First-principles data

the reaction HCOOH* → CHOH* + O* on Ru(0001) precovered with 2.9 tmm per nm² (1.02 nm² cell, tmm: trimethylenemethane) was studied in r2SCAN+rVV10//rev-vdW-DF2 (remark: the same calculation in rev-vdW-DF2 missed its lab check on clean surfaces' barriers; an adsorbed state may be short-lived; the barrier may be too high, as the path starts above the reactants' lowest state), where its reverse activation barrier from the separately adsorbed products equals 1.44 eV.
Within RPBE//rev-vdW-DF2, Si3H8* → SiH3SiHSiH3* + H* on a RuSi(110) slab (CsCl type, Ru/Si-terminated) with a preadsorbed Si coverage of 14.4 nm⁻² (supercell area of 0.97 nm²) (remark: the surface itself rearranges) is found to have a reverse activation barrier from the separately adsorbed products of 1.20 eV and a transition-state level on the energy profile, with the gas-phase reactant as zero of 0.96 eV.
Within optB88-vdW//rev-vdW-DF2, MoOF4* → MoOF3* + F* on Mo(110) precovered with 10.7 O/nm² (supercell area of 1.12 nm²) (remark: the same calculation in rev-vdW-DF2 missed its lab check on clean surfaces' barriers; the layer rearranges into a higher form than its reference, and a lower one may exist; the layer has a lower arrangement that the search missed) is found to have a reverse activation barrier from the separately adsorbed products of 1.14 eV.
Within optB88-vdW//rev-vdW-DF2, the reaction SiH2Cl2* → SiHCl2* + H* on Si-terminated CoSi2(111) precovered with 2.7 Me-amd per nm² (1.49 nm² cell, Me-amd: N,N'-dimethylacetamidinate) (remark: the same calculation in rev-vdW-DF2 missed its lab check on clean surfaces' barriers; the layer rearranges into a lower form than its reference; the layer has a lower arrangement that the search missed) is found to have a reverse activation barrier from the separately adsorbed products of 0.75 eV.
Within optB88-vdW//rev-vdW-DF2, the Langmuir–Hinshelwood step H2O* + F* → HF* + OH* on the (211) surface of Ir precovered with 12.8 F per nm² (supercell area of 1.09 nm²) (remark: the same calculation in rev-vdW-DF2 missed its lab check on clean surfaces' barriers; the layer rearranges into a higher form than its reference, and a lower one may exist; an adsorbed state may be short-lived) is found to have a reverse activation barrier from the separately adsorbed products of 0.02 eV.
the SiH4* + Br* → SiH3* + HBr* step on Si-terminated Mo3Si(110) bearing a Br precoverage of 7.4 atoms per nm² (supercell area of 1.35 nm²) was studied in optB88-vdW//rev-vdW-DF2 (remark: the same calculation in rev-vdW-DF2 missed its lab check on clean surfaces' barriers; the layer rearranges into a higher form than its reference, and a lower one may exist; an adsorbed state may be short-lived; the barrier may be too high, as the path starts above the reactants' lowest state; only an estimate, as no saddle converged), where its reverse activation barrier from the separately adsorbed products equals 3.06 eV.
the reaction Si2H6* → 2 SiH3* on Si-terminated PtSi(011) (axes b < a < c) precovered with 5.1 F per nm² (supercell area of 1.58 nm²) was studied in r2SCAN+rVV10//rev-vdW-DF2 (remark: the same calculation in rev-vdW-DF2 missed its lab check on clean surfaces' barriers; only an estimate, as no saddle converged), where its reverse activation barrier from the separately adsorbed products equals 2.65 eV, its transition-state level on the energy profile, with the gas-phase reactant as zero equals 1.61 eV and its transition-state energy relative to that on the clean surface, both referenced to the gas phase equals 1.50 eV.
the reaction SiH3CH3* → SiH2CH3* + H* on Si-terminated IrSi(011) (axes b < a < c) precovered with 7.6 Si per nm² (1.57 nm² cell) was studied in RPBE//rev-vdW-DF2, where its reverse activation barrier from the separately adsorbed products equals 1.23 eV and its transition-state level on the energy profile, with the gas-phase reactant as zero equals 0.55 eV.
the SiHCl2–Cl bond-breaking step SiHCl3* → SiHCl2* + Cl* on Si-terminated t-MoSi2(112) with 2.4 (CH3)3CN nm⁻² preadsorbed (supercell area of 1.65 nm²) was studied in optB88-vdW//rev-vdW-DF2 (remark: the same calculation in rev-vdW-DF2 missed its lab check on clean surfaces' barriers; the layer rearranges into a higher form than its reference, and a lower one may exist; the barrier may be too low, as DFT didn't follow the whole path), where its reverse activation barrier from the separately adsorbed products equals 2.39 eV.
Within RPBE//rev-vdW-DF2, the surface reaction HCOOH(ads) → COOH(ads) + H(ads) on Rh(111) precovered with 1.9 ethylcyclopentadienyl groups per nm² (supercell area of 1.57 nm²) is found to have a reverse activation barrier from the separately adsorbed products of 1.22 eV.